Calculated properties

At the r2SCAN+D3(BJ) level, In5AlN5As [No. 1] shows a density of states within about 0.4 eV of the Fermi level of 0.061 states/eV per atom.
At the DFT-HSE06 level, a CaLaYAg(110) slab [No. 99] (10.2 Å film) shows a work function of 2.94 eV.
According to DFT-r2SCAN, dhcp FeH [P63/mmc] has a volume of 6.8 Å³/atom.
According to DFT-HSE06, a NiBiO4(110) slab [No. 109] (9.5 Å film) has an ionization potential of 7.83 eV.
At the HSE06+D3 level, a sheet of HfZr4Se10 [No. 12] (2 layers) shows a calculated smallest direct gap of 1.188 eV.
According to MACE-MPA-0 (machine-learned potential), a neutral Nb-on-Mo antisite defect (NbMo) in NbW5Mo2 [No. 139] (32-atom cell, from the pure elements) has a formation energy of -0.16 eV.
At the rVV10 level, a sheet of CrPO5 [No. 85] (1 layer) shows an ionization potential of 7.21 eV.
At the vdW-DF3-opt1 level, P substituting for As (site 1 of 3) in Zr2CuAs4 [P-4m2] (1 in 16) shows a density of states within about 0.4 eV of the Fermi level of 0.273 states/eV per atom.
According to DFT-PBEsol, the (100) surface of In4AlP5 [I-4m2] (8.2 Å film) has an electron affinity of 4.08 eV.
At the DFT-HSE06 level, a Si-on-Cu substitution (SiCu) in infinite-layer SrCuO2 (25% Si) shows a density of states within about 0.4 eV of the Fermi level of 0.158 states/eV per atom.
According to DFT-HSE06, Ti3Cu2Pb3 [No. 189] has a calculated band gap of 0.00 eV.
According to DFT-PBEsol, a Mg7Zn2Al2(100) slab [No. 12] (10.6 Å film) has a calculated band gap of 0.00 eV.
At the DFT-r2SCAN level, Au32Al15Ge [No. 139] shows a lattice constant a of 9.502 Å and a lattice constant c of 17.54 Å.
According to mTASK, Mg2AgGaS4 [No. 42] has an onset of strong absorption (10 per μm) of 4.560 eV, a reflectance at 589 nm of 11.52 %, a refractive index at 589 nm of 2.027, an extinction coefficient at 589 nm of 0.000, a refractive index at 193 nm of 2.220 and an extinction coefficient at 193 nm of 0.661.
At the DFT-PBEsol level, the neutral In vacancy (VIn) in Ti6In2N [No. 164] (27-atom cell, from the pure elements) shows a formation energy of 3.91 eV.
According to DFT-r2SCAN, S substituting for O (site 3 of 4) in Cu4In3GaO8 [P2/m] (1 in 16) has a substitution energy of 2.62 eV.
According to DFT-r2SCAN, a SrRhAs(11-20) slab [No. 194] (8.3 Å film) has a work function of 3.43 eV.
At the DFT-HSE06 level, a Mg-on-Sr substitution (MgSr) in orthorhombic SrSnO3 [No. 62] (1 in 8) shows a calculated widest gap near the Fermi level of 3.566 eV and a calculated gap between filled and empty levels of 3.566 eV. Measurements on undoped SrSnO3 (perovskite, Pnma) find an optical gap of 4.06 eV.
According to DFT-PBEsol, a FeCoNi3(11-20) slab [No. 160] (4.9 Å film) has a density of states within about 0.2 eV of the Fermi level of 1.276 states/eV per atom, a spin polarisation near the Fermi level of -71.80 % and a largest spin moment on one atom of 2.968 μB.
According to DFT-PBEsol, a Co-on-Cu substitution (CoCu) in CuAlS2 [No. 115] (1 in 16) has a substitution energy of 1.11 eV.
According to GAM, the neutral Cu vacancy (VCu) (site 3 of 4) in Cu6InSi [No. 25] (32-atom cell) has a density of states within about 0.4 eV of the Fermi level of 0.300 states/eV per atom.
At the DFT-HSE06 level, a Nb-on-Ti substitution (NbTi) (site 1 of 5) in Ti5Ta3N4 [No. 99] (1 in 20) shows a density of states within about 0.4 eV of the Fermi level of 0.433 states/eV per atom.
According to BLYP, LaV6Sn6 [P6/mmm] has a density of states within about 0.4 eV of the Fermi level of 0.682 states/eV per atom.
According to DFT-r2SCAN, a sheet of CaMnCl4 [No. 10] (1 layer) has an ionization potential of 7.02 eV.